{"formula": "amorphous SiO₂ film surface with an areal OH density of 4.1/nm²", "case": "PCl3 adsorbed, 1.45 nm² supercell", "xc": "HSE06-D3(BJ)//r2SCAN+rVV10", "remark": "not checked against measurements; one patch of a glass that a learned potential made; the slab has a lower form", "molecular adsorption energy (negative if bound) [eV]": -0.75}
{"formula": "bare Ru(0001)", "case": "HfCl4 adsorbed on a full inhibitor layer of HCOOH (bound by HCOOH → CHO2* + ½ H2; 7.6 per nm²), 1.57 nm² cell", "xc": "optB88-vdW//r2SCAN+rVV10", "remark": "not checked against measurements", "molecular adsorption energy (negative if bound) [eV]": -0.86}
{"formula": "(0001) surface of β-Si₃N₄ bearing 6.0 Si-H bonds and 6.0 NH groups per square nanometer", "case": "Mo(CO)6 adsorbed, 1.50 nm² supercell", "xc": "HSE06-D3(BJ)//r2SCAN+rVV10", "remark": "not checked against measurements", "molecular adsorption energy (negative if bound) [eV]": -0.59}
{"formula": "bare W(110)", "case": "Si2Cl6 adsorbed on a full inhibitor layer of butanethiol (bound by BuSH → C4H9* + S* + ½ H2; 2.7 per nm²), less one molecule per cell,, 1.48 nm² cell", "xc": "r2SCAN+rVV10", "remark": "not checked against measurements", "molecular adsorption energy (negative if bound) [eV]": -0.71}